Simulation summary

C-type Y<sub>2</sub>O<sub>3</sub>, Ca-for-Y substitution next to a Ca-for-Y substitution, global-minimum configuration found for each charge state | DD-r2SCAN (remark: not checked against measurements) | relaxation volume (charge 0): 7.1 Å³ | slope of the formation energy with tensile biaxial strain in the (001) plane (charge 0, minimum over orientations): -191 meV/% | slope of the formation energy with tensile biaxial strain in the (001) plane (charge 0, maximum over orientations): -5 meV/% | slope of the formation energy with tensile strain under uniaxial stress along [110] (charge 0, minimum over orientations): -92 meV/% | slope of the formation energy with tensile strain under uniaxial stress along [110] (charge 0, maximum over orientations): 27 meV/%
wurtzite ZnO (P63mc), Al on Zn's site next to Li on Zn's site, in its lowest form at each charge | r2SCAN (remark: not checked against measurements) | relaxation volume (charge 0): -6.7 Å³ | slope of the formation energy with tensile biaxial strain in the (001) plane (charge 0): 64 meV/% | slope of the formation energy with tensile strain under uniaxial stress along [100] (charge 0, minimum over orientations): 15 meV/% | slope of the formation energy with tensile strain under uniaxial stress along [100] (charge 0, maximum over orientations): 18 meV/%
CuAu-type In<sub>0.5</sub>Ga<sub>0.5</sub>As, Pt-for-Ga substitution, ordered alloy, ground-state structure in each charge state | HSE06 (remark: the spin is unsure; not checked against measurements) | relaxation volume (charge +1, Fermi level at the valence band top): -2.1 Å³ | relaxation volume (charge +1, Fermi level at the conduction band bottom): 14.5 Å³ | slope of the formation energy with tensile biaxial strain in the (001) plane (charge +1, Fermi level at the valence band top): -89 meV/% | slope of the formation energy with tensile strain under uniaxial stress along [100] of the tetragonal cell (charge +1, Fermi level at the valence band top, minimum over orientations): -106 meV/% | slope of the formation energy with tensile strain under uniaxial stress along [100] of the tetragonal cell (charge +1, Fermi level at the valence band top, maximum over orientations): 18 meV/%
alpha-Al<sub>2</sub>O<sub>3</sub>, Ge-for-Al substitution next to a Mg-for-Al substitution, global-minimum configuration found for each charge state | DD-r2SCAN (remark: not checked against measurements) | relaxation volume (charge 0): 4.9 Å³ | slope of the formation energy with tensile biaxial strain in the (001) plane (charge 0): -143 meV/% | slope of the formation energy with tensile strain under uniaxial stress along [100] (charge 0): -51 meV/%
m-ZrO<sub>2</sub>, Nb-for-Zr substitution next to a vacancy on the Zr sublattice, global-minimum configuration found for each charge state | DD-r2SCAN (remark: not checked against measurements) | relaxation volume (charge -3, Fermi level at the valence band top): 4.4 Å³ | relaxation volume (charge -3, Fermi level at the conduction band bottom): 3.5 Å³ | slope of the formation energy with tensile biaxial strain in the (001) plane (charge -3, Fermi level at the valence band top): -165 meV/% | slope of the formation energy with tensile strain under uniaxial stress along [100] (charge -3, Fermi level at the valence band top): -144 meV/%
wurtzite GaN (P63mc), Al on Ga's site next to interstitial N, in its lowest form at each charge | r2SCAN (remark: not checked against measurements) | relaxation volume (charge 0): 8.9 Å³ | slope of the formation energy with tensile biaxial strain in the (001) plane (charge 0): -182 meV/% | slope of the formation energy with tensile strain under uniaxial stress along [100] (charge 0, minimum over orientations): -100 meV/% | slope of the formation energy with tensile strain under uniaxial stress along [100] (charge 0, maximum over orientations): -1 meV/%
diamond cubic Si (Fd-3m), substitutional As impurity next to a substitutional Te impurity, global-minimum configuration found for each charge state | DD-r2SCAN (remark: the pair may not be bound) | relaxation volume (charge +2, Fermi level at the valence band top): 17.5 Å³ | relaxation volume (charge +2, Fermi level at the conduction band bottom): 12.0 Å³ | slope of the formation energy with tensile biaxial strain in the (001) plane (charge +2, Fermi level at the valence band top): -137 meV/% | slope of the formation energy with tensile strain under uniaxial stress along [110] (charge +2, Fermi level at the valence band top, minimum over orientations): -93 meV/% | slope of the formation energy with tensile strain under uniaxial stress along [110] (charge +2, Fermi level at the valence band top, maximum over orientations): -35 meV/%
zinc-blende GaSb (F-43m), vanadium-for-Ga substitution, global-minimum configuration found for each charge state | HSE06 (remark: not checked against measurements) | relaxation volume (charge 0): 3.2 Å³ | slope of the formation energy with tensile biaxial strain in the (001) plane (charge 0): -13 meV/% | slope of the formation energy with tensile strain under uniaxial stress along [110] (charge 0): -6 meV/%
diamond-cubic Ge (Fd-3m), N on Ge's site next to Sn on Ge's site, in its lowest form at each charge | r2SCAN | relaxation volume (charge -1, Fermi level at the valence band top): -8.9 Å³ | relaxation volume (charge -1, Fermi level at the conduction band bottom): -16.3 Å³ | slope of the formation energy with tensile biaxial strain in the (001) plane (charge -1, Fermi level at the valence band top, minimum over orientations): 20 meV/% | slope of the formation energy with tensile biaxial strain in the (001) plane (charge -1, Fermi level at the valence band top, maximum over orientations): 115 meV/% | slope of the formation energy with tensile strain under uniaxial stress along [110] (charge -1, Fermi level at the valence band top, minimum over orientations): -53 meV/% | slope of the formation energy with tensile strain under uniaxial stress along [110] (charge -1, Fermi level at the valence band top, maximum over orientations): 90 meV/%
hexagonal La<sub>2</sub>O<sub>3</sub> (P-3m1), Hf-for-La substitution next to a Si-for-La substitution, global-minimum configuration found for each charge state | HSE06 (remark: not checked against measurements) | relaxation volume (charge +2, Fermi level at the valence band top): -6.1 Å³ | relaxation volume (charge +2, Fermi level at the conduction band bottom): -4.4 Å³ | slope of the formation energy with tensile biaxial strain in the (001) plane (charge +2, Fermi level at the valence band top): 395 meV/% | slope of the formation energy with tensile strain under uniaxial stress along [100] (charge +2, Fermi level at the valence band top, minimum over orientations): 62 meV/% | slope of the formation energy with tensile strain under uniaxial stress along [100] (charge +2, Fermi level at the valence band top, maximum over orientations): 70 meV/%
rhombohedral LaAlO3 (R-3c), Fe on Al's site, in its lowest form at each charge | r2SCAN (remark: rough, as the host's stress is far from linear; the spin is unsure; not checked against measurements) | relaxation volume (charge +1, Fermi level at the valence band top): 0.1 Å³ | relaxation volume (charge +1, Fermi level at the conduction band bottom): -0.9 Å³
monoclinic HfO2 (P21/c), In on Hf's site next to N on O's site, in its lowest form at each charge | r2SCAN (remark: not checked against measurements) | relaxation volume (charge +3, Fermi level at the valence band top): 10.1 Å³ | relaxation volume (charge +3, Fermi level at the conduction band bottom): 12.7 Å³
HfC (Fm-3m), interstitial B, most stable site, B next to 3 C and 1 Hf | r2SCAN (remark: rough, from a coarse k-mesh) | relaxation volume: 7.4 Å³
beta-Ga<sub>2</sub>O<sub>3</sub>, S-for-O substitution next to a Zn-for-Ga substitution, global-minimum configuration found for each charge state | DD-r2SCAN (remark: not checked against measurements) | relaxation volume (charge +1, Fermi level at the valence band top): 12.3 Å³ | relaxation volume (charge +1, Fermi level at the conduction band bottom): 19.5 Å³ | slope of the formation energy with tensile biaxial strain in the (001) plane (charge +1, Fermi level at the valence band top): -140 meV/% | slope of the formation energy with tensile strain under uniaxial stress along [100] (charge +1, Fermi level at the valence band top): 16 meV/%
4H-SiC (P6<sub>3</sub>mc), C-on-Si antisite next to a vanadium-for-Si substitution, global-minimum configuration found for each charge state | DD-r2SCAN (remark: not checked against measurements) | relaxation volume (charge +1, Fermi level at the valence band top): -7.9 Å³ | relaxation volume (charge +1, Fermi level at the conduction band bottom): -7.4 Å³ | slope of the formation energy with tensile biaxial strain in the (001) plane (charge +1, Fermi level at the valence band top): 189 meV/% | slope of the formation energy with tensile strain under uniaxial stress along [100] (charge +1, Fermi level at the valence band top): 75 meV/%
hafnon (HfSiO<sub>4</sub>), Ti in an interstitial position, in the most stable geometry along its diffusion pathway | HSE06 (remark: depends on the cell's size; a rival form or path lies close; not checked against measurements) | relaxation volume (charge +4, Fermi level at the valence band top): 15.3 Å³ | relaxation volume (charge +4, Fermi level at the conduction band bottom): 31.1 Å³